Simulation summary

According to ωB97M-V/SMD//B3LYP-D4 with no outer waters, aqueous-phase [Ru(OH)(H2O)5]+ (singlet octahedral complex) has a q_IAO(Ru) of 0.91 e, a mean IAO charge of the aqua ligands of 0.16 e, an OH ligand charge (IAO) of -0.69 e and a q_IAO(most positive H) of 0.433 e.
At the ωB97M-V/SMD//B3LYP-D4 with no outer waters level, aqueous [Ru(C3H4N2)(OH)(H2O)4]⁺ (octahedral, singlet, ligand bound by 1 ring N, protonated at ring N; ligand, in any protonation state: imidazole) shows a q_IAO(Ru) of 0.86 e, an intrinsic atomic orbital charge on the imidazole ligand of 0.24 e, a mean IAO charge of the aqua ligands of 0.15 e, an OH ligand charge (IAO) of -0.68 e and a q_IAO(most positive H) of 0.431 e.
At the ωB97M-V/SMD//B3LYP-D4 with no outer waters level, aqueous-phase [Ru(C6H6O7)(H2O)4]+ (octahedral, doublet, ligand bound by 1 alcohol O and 1 carboxyl O, protonated at carboxyl O ×2; ligand, in any protonation state: citrate) shows a q_IAO(Ru) of 1.32 e, an intrinsic atomic orbital charge on the citrate ligand of -0.99 e, a mean IAO charge of the aqua ligands of 0.17 e, a q_IAO(most positive H) of 0.445 e and a spin population at the Ru center of 0.86.
According to ωB97M-V/SMD//B3LYP-D4 with no outer waters, the aqueous [Ru(CH2N4)(OH)(H2O)4]²⁺ ion (octahedral, doublet, ligand bound by 1 ring N, protonated at ring N; ligand, in any protonation state: tetrazolate) has a q_IAO(Ru) of 1.31 e, an intrinsic atomic orbital charge on the tetrazolate ligand of 0.30 e, a mean IAO charge of the aqua ligands of 0.20 e, an OH ligand charge (IAO) of -0.43 e, a q_IAO(most positive H) of 0.451 e and a spin population at the Ru center of 0.84.